DFT results

Pt6Zn2B in Fm-3m
functional: r2SCAN meta-GGA
unscreened plasma energy of free electrons: 3.80 eV
lowest plasmon: 23.67 eV
plasmonic quality −ε1/ε2 at 633 nm: 0.43
sunlight absorbed by an opaque piece: 37 %
daylight through a 10 nm film: 17 %
mean interband ε2 from 800 to 2500 nm: 33

ScRh6P4 in P-6
functional: r2SCAN meta-GGA
unscreened plasma energy of free electrons: 2.05 eV
least unscreened plasma energy over polarisations: 1.46 eV
lowest plasmon: 22.67 eV
sunlight absorbed by an opaque piece: 49 %
daylight through a 10 nm film: 21 %
width of hyperbolic range: 0.00 eV

Ca2Pt2Sn in C2/c
functional: r2SCAN meta-GGA
unscreened plasma energy of free electrons: 3.53 eV
least unscreened plasma energy over polarisations: 2.61 eV
lowest plasmon: 11.57 eV
plasmonic quality −ε1/ε2 at 633 nm: 0.00
sunlight absorbed by an opaque piece: 47 %
daylight through a 10 nm film: 31 %

Mg4Zn2In5 in P2/m
functional: r2SCAN meta-GGA
unscreened plasma energy of free electrons: 7.49 eV
least unscreened plasma energy over polarisations: 6.77 eV
lowest plasmon: 11.58 eV
plasmonic quality −ε1/ε2 at 633 nm: 2.2
sunlight absorbed by an opaque piece: 13 %
daylight through a 10 nm film: 18 %

YRuZn2 in P21/m
functional: r2SCAN meta-GGA
unscreened plasma energy of free electrons: 3.44 eV
least unscreened plasma energy over polarisations: 2.56 eV
lowest plasmon: 14.15 eV
plasmonic quality −ε1/ε2 at 633 nm: 0.24
sunlight absorbed by an opaque piece: 38 %
daylight through a 10 nm film: 25 %

La3Mg3Ir2Au in P-62m
functional: r2SCAN meta-GGA
unscreened plasma energy of free electrons: 3.10 eV
least unscreened plasma energy over polarisations: 2.56 eV
lowest plasmon: 12.35 eV
plasmonic quality −ε1/ε2 at 633 nm: 0.20
sunlight absorbed by an opaque piece: 40 %
daylight through a 10 nm film: 24 %

Mo5Cr in Cmmm
functional: r2SCAN meta-GGA
unscreened plasma energy of free electrons: 6.17 eV
least unscreened plasma energy over polarisations: 5.54 eV
lowest plasmon: 11.09 eV
sunlight absorbed by an opaque piece: 34 %
daylight through a 10 nm film: 13 %
width of hyperbolic range: 0.00 eV

Ti5MnGa2 in I4/mmm
functional: r2SCAN meta-GGA
unscreened plasma energy of free electrons: 2.93 eV
least unscreened plasma energy over polarisations: 2.31 eV
lowest plasmon: 16.79 eV
sunlight absorbed by an opaque piece: 44 %
daylight through a 10 nm film: 20 %
width of hyperbolic range: 0.00 eV